A free-standing 0.68 nm thick (110) film of MoSi2 [I4/mmm] (3 atomic layers, 300 K, current along [1-1-1]) was studied in PBEsol + non-self-consistent spin-orbit coupling on rescaled r2SCAN geometries (remark: not checked against measurements), where its ballistic conductance per width (Fermi level shifted by -0.2 eV) equals 6.47 G₀/nm, its ballistic conductance per width (Fermi level shifted by -0.1 eV) equals 5.63 G₀/nm, its ballistic conductance per width (Fermi level shifted by +0.1 eV) equals 4.50 G₀/nm and its ballistic conductance per width (Fermi level shifted by +0.2 eV) equals 3.70 G₀/nm.

Ir(cyclo[C(CH2)CHCHCHCH])(cod) adsorbed on Ir(211) (cod: 1,5-cyclooctadiene) was studied in optB88-vdW//rev-vdW-DF2 (remark: the same calculation in rev-vdW-DF2 missed its lab check), where its formation energy (against Ir(s), CH4(g) and H2(g)) equals 10.37 eV.